r2SCAN gives Rh4Ca3P4 (Immm) a spectral width of the hyperbolic regime of 0.00 eV and a mean ε2 over 800–2500 nm (interband only, no Drude term) of 34. r2SCAN gives Au3Pd2Ba (P6/mmm) an elastic constant C11 of 143 GPa, an elastic constant C12 of 78.0 GPa, an elastic constant C13 of 83.3 GPa, an elastic constant C33 of 194 GPa and an elastic constant C44 of 45.1 GPa. r2SCAN gives Ga2Au3Ag3 (Cmcm) an average QTAIM atomic volume of Ag of 17.4 Å^3, an average QTAIM atomic volume of Au of 20.9 Å^3 and an average QTAIM atomic volume of Ga of 13.8 Å^3. r2SCAN predicts that TaYC2 (R-3m) has an elastic constant C11 of 434 GPa, an elastic constant C12 of 103 GPa, an elastic constant C13 of 117 GPa, an elastic constant C33 of 445 GPa, an elastic constant C44 of 170 GPa and an elastic constant C14 of 20.4 GPa. HSE06 predicts that Mn2UNpO8 (Cmmm) has a largest unsigned sphere-projected magnetic moment among manganese sites of 4.12 μB, a largest unsigned sphere-projected magnetic moment among neptunium sites of 1.18 μB and a largest unsigned sphere-projected magnetic moment among uranium sites of 0.14 μB. r2SCAN gives ordered Mg2In2.5Ga0.5 (P-1) an ε1 at 633 nm of -35 and a dielectric loss factor ε″ at 633 nm wavelength of 22. r2SCAN+U predicts that PuRhBaO6 (P-31c) has a formation energy per atom of -2.2 eV atom⁻¹. r2SCAN+U shifted to the HSE06 gap gives CeTlFr2F6 (Fm-3m) a zero-frequency electronic refractive index of 1.59, an ε∞ of 2.51, a real part of the complex refractive index at 589 nm of 1.60, an Abbe value of 52, an absorption threshold for vertical transitions at α = 1 μm⁻¹ of 5.42 eV and a calculated energy difference ΔE (absorption onset minus band gap) of 1.66 eV. r2SCAN+rVV10 gives CuSrKI4 (P21/m) a calculated energy gap of 3.1 eV. r2SCAN gives Rb2SbB3O8 (P21/c) an average electron effective mass of 0.69 m_e. r2SCAN+U predicts that PuNaCsF6 (P-31c) has a nearest-neighbour bond length d(Pu–F) of 2.16 Å, a nearest-neighbour bond length d(Na–F) of 2.31 Å and a nearest-neighbour bond length d(Cs–F) of 3.02 Å. r2SCAN+rVV10 predicts that Tl3Se4H4 (P-1) has a lightness in the CIE L*a*b* color space of 60, a CIELAB a* of 10, a b* (CIELAB color) of 9 and a metric chroma C*ab of 14.